{"compound": "CaAu₂In", "space_group": "#225", "system": "Ca_Au× defect, pure-element reservoirs, 32-atom supercell", "method": "AM05", "remark": "doubtful: it includes the strain energy of another functional's geometry", "formation enthalpy [eV]": 0.32}
{"compound": "Y₈GaAl₂", "space_group": "#2", "system": "Alᵢ× defect, pure-element reservoirs, 33-atom supercell", "method": "HSE06", "remark": "doubtful: it includes the strain energy of another functional's geometry", "formation enthalpy [eV]": -0.14}
{"compound": "SnI2O6F2", "space_group": "P21", "system": "neutral I vacancy (site 2 of 2), 44-atom cell, from the pure elements", "method": "rVV10", "formation enthalpy [eV]": 4.04}
{"compound": "Hf₂Ti₂N₃", "space_group": "#2", "system": "Hf_Ti× defect, pure-element reservoirs, 35-atom supercell", "method": "PBEsol", "formation enthalpy [eV]": 0.61}